First-principles data

Na3TeF (space group Pm-3m), +3.6% uniaxial deformation along [111], cell otherwise fixed by DFT-PBEsol → strain energy per atom 4.565 meV per atom, σ_uniaxial (tensile > 0) 1.928 GPa
BeHgS2 (space group I-42d) by mTASK → electron effective mass 0.32 mₑ
LaInTe (space group P4/nmm) by r2SCAN+SOC → near-Fermi-level density of states (DOS, window half-width ≈ 0.2 eV) 0.825 states/eV per atom
RbNaLi2Te2 (space group P4mm) by PET-OMat-S (machine-learned potential) → elastic stiffness constant C44 5.55 GPa, Poisson's ratio ν_H in the Hill approximation 0.150, aggregate compressional wave velocity V_P 2.521 km/s, aggregate shear-wave velocity V_S 1.618 km/s, Debye temperature derived from elastic moduli 168.2 K
HfTiIn (space group P4/nmm), at the lattice parameters of HfZrIn by DFT-r2SCAN → average distance from each atom to its closest neighbor 2.978 angstrom, average nearest-neighbor distance at the 9-coordinate Ti site 3.086 angstrom
ScAlN2 (space group P-4m2), ε_biax = -1% in the (001) plane by SCAN → average volume per atom 12.3 Å3/atom
Cs2MgSnTe4 (space group I-42m) by DFT-PBEsol → hole eff. mass (directional harmonic avg.) 0.485 mₑ, Hill shear modulus 9.02 GPa, VRH-averaged elastic modulus E 22.94 GPa, elastic stiffness constant C11 29.23 GPa, elastic stiffness constant C12 9.54 GPa
LaLiSTe (space group R-3m) by BEEF-vdW → theoretical lowest direct band-gap energy E_dir 2.205 eV